Compound	Case	Method	Remark	Result
bare monoclinic HfO2(-111)	N atom (bonded to 2 N, and to Hf of the surface) of intact adsorbed benzotriazole, coverage 0.76 per nm²	r2SCAN ΔSCF on r2SCAN+rVV10 geometries	its lab check passed, but had no case like this; at best metastable, as a reacted form is lower; less sure, as electrons probably drifted into a level that the hole pulls down	N 1s binding energy (referenced to the vacuum level of the adsorbate-free surface, calibrated to one measured line) 407.06 eV
gas-phase dissociative electron attachment e⁻ + PdCpH → PdCp + H⁻	-	B2GP-PLYP-D3(BJ)//ωB97X-D3(BJ)	not checked against measurements; a structure keeps a stray imaginary mode	minimum energy thermochemically required for the reaction at 0 K 2.05 eV